Simulation summary

Calculations on a near-interface Ga dangling bond (three N neighbours) with an extra F, Al2O3 on Al0.25Ga0.75N(0001) (depth 0.8 Å in the Al0.25Ga0.75N, Ga-polar (0001) face against Al2O3, interface 1) with DFT (r2SCAN) (remark: one site in one model; the site was built around H, so may be tight; a lower structure may be missing; the passivant also bonds to other atoms; not checked against measurements) yield a F binding energy (positive if bound) relative to interstitial F 5.1 Å into Al0.25Ga0.75N, Fermi level at the Al0.25Ga0.75N VBM of 3.69 eV.